Task: estimate the DD-RSH-CAM result for the point defect B_i in BiSbTe3 (space group P2/m) (an ordered alloy) (remark: a charge may not be stable; a lower state may be missing; a further charge may be stable; this method missed its lab check).
Answer: most positive thermodynamically stable charge state 3 e

Task: estimate the r2SCAN+rVV10 with HSE06 band edges result for the point defect Ge_Sb in AlGaSb2 (space group P-4m2) (an ordered alloy) (remark: this method missed its lab check).
Answer: most positive thermodynamically stable charge state 0.00 e and minimum stable charge state -1 e

Q: What does DD-RSH-CAM give for the point defect Be_La in hexagonal lanthanum oxide (space group P-3m1) (remark: this method missed its lab check)?
A: The most positive thermodynamically stable charge state is 3 e and the minimum stable charge state is -1 e.

Q: What does DD-RSH-CAM give for Bi on Ba's site in rhombohedral BaTiO3 (space group R3m) (remark: a further charge may be stable)?
A: The most positive thermodynamically stable charge state is 1 e and the minimum stable charge state is 0.00 e.

Task: estimate the r2SCAN with HSE06 band edges result for the point defect P_Sn in Zn2SnO4 (zinc orthostannate) (space group P4122) (remark: this method missed its lab check).
Answer: most positive thermodynamically stable charge state 1 e and minimum stable charge state 0.00 e

Task: estimate the hybrid DFT (HSE06) result for interstitial P in Ge4SeS3 (space group P-1) (an ordered alloy) (remark: a lower state may be missing; a charge may not be stable; a further charge may be stable; this method missed its lab check).
Answer: most positive thermodynamically stable charge state 3 e

Q: What does r2SCAN with HSE06 band edges give for the point defect Rh_Zn in MgO2Zn (space group Pmc21) (an ordered alloy) (remark: a charge may not be stable)?
A: The most positive thermodynamically stable charge state is 3 e.

Q: What does hybrid DFT (HSE06) give for the point defect Ca_Ge in zincblende GeSi?
A: The most positive thermodynamically stable charge state is 1 e.

Q: What does DD-RSH-CAM give for the point defect Rh_C in Si2CN4 (silicon carbodiimide nitride) (space group Aea2) (remark: a further charge may be stable)?
A: The most positive thermodynamically stable charge state is 1 e.

Task: estimate the hybrid DFT (HSE06) result for the point defect P_i in MgSe4Zn3 (space group P-43m) (an ordered alloy) (remark: a lower state may be missing; the guest may have taken a host atom's site; this method missed its lab check).
Answer: most positive thermodynamically stable charge state 3 e

Task: estimate the r2SCAN+rVV10 with HSE06 band edges result for the point defect N_S in stibnite antimony trisulfide (on the 4c site with 3 Sb neighbours at a mean 2.75 Å) (remark: a lower state may be missing; a further charge may be stable; a charge may not be stable; this method missed its lab check).
Answer: most positive thermodynamically stable charge state 5 e and minimum stable charge state -1 e

Task: estimate the DD-RSH-CAM result for Ag on Si's site in HfSiO4 (space group I41/amd) (remark: a further charge may be stable).
Answer: most positive thermodynamically stable charge state 1 e and minimum stable charge state -3 e